## K$_2$Mg$_2$BiSb$_2$ in P4/nmm, No. 129
r2SCAN meta-GGA results
width of the clear window above the lowest plasmon: 0.79 eV
width of the hyperbolic range of photon energy: 1.59 eV
chroma C*: 25
lightness L*: 43
redness a*: 11
yellowness b*: -23

## NbCoB$_3$ in Cmcm, No. 63
a learned potential, Reuss's bound at 300 K, on a structure that the potential relaxed and DFT didn't results
Reuss bulk modulus at 300 K by a learned potential: 281 GPa